With HSE, we obtain for hcp Xe in P63/mmc a theoretical energy band gap of 7.38 eV. When Xe (fcc, Fm-3m) is measured, the band gap is 9.3 eV.
Calculations on Al35GdN36 in P3m1 with r²SCAN yield a theoretical energy band gap of 4.17 eV.
With HSE, we obtain for lanthanum yttrium oxide (LaYO3) in Cm a theoretical energy band gap of 5.13 eV.
Calculations on Hg12Zn5RhO18 in Cm with r²SCAN yield a theoretical energy band gap of 0.00 eV.
Calculations on BiNaO6PrSc in Pc with HSE (remark: 4f levels left out) yield a theoretical energy band gap of 3.61 eV.
With r²SCAN, we obtain for CuN20Sc12Ti12 in Pm (spin-unpolarized) a theoretical energy band gap of 0.00 eV.
With HSE, we obtain for Sr3Y(BO3)3 in R-3 a theoretical energy band gap of 6.26 eV.
With r²SCAN, we obtain for V4Pd2C3 in R-3m a theoretical energy band gap of 0.00 eV.
Calculations on potassium tin tribromide (KSnBr3) in Pnma with HSE yield a theoretical energy band gap of 1.85 eV.
Calculations on As16Ge8PbZn7 in P1 with TASK yield a theoretical energy band gap of 0.31 eV.
With HSE06+D3, we obtain for GaInS2Se in P-3m1 a theoretical energy band gap of 2.04 eV.
Calculations on Au2MgO4Sn in Pnnm with HSE yield a theoretical energy band gap of 1.40 eV.